Computed values

1. rhombohedral Ta8MnB18 [R-3m], double counting: fixed, bands: r2scan, kelvin: 600: r2SCAN+DMFT at 600 K with a fixed double counting magnetic-ion character at the poorer band edge in DMFT, set to 0 if gapless or if a wide band determines the gap 0.00 %